Calculated properties

- fragmentation of surface-bound SiFCH3 into CH3 and SiF adsorbates on NiSi(010) (Ni and Si in the terminating layer, unit cell edges b < a < c): rev-vdW-DF2 length of the breaking C-Si bond in the transition state 2.06 Å, absolute value of the transition-state imaginary frequency, frozen slab 94 cm-1, transition-state net Bader charge of the adsorbate -0.09 e, zero-point energy contribution to the forward activation barrier -0.03 eV